DFT results

According to HSE06 ΔSCF on r2SCAN+rVV10 geometries, a Si atom (bonded to 2 H, and to 2 O and 2 Hf of the surface) of intact adsorbed SiH2 on amorphous HfO2 with 6.7 OH per nm² (coverage 0.84 per nm²) (remark: not checked against measurements; one small patch, and a learned potential made the glass; at best metastable, as a reacted form is lower; a bond of the surface opens) has a Si 2p3/2 BE shift from Si with 2 bonded H neighbors in SiH2 vapor of -3.12 eV.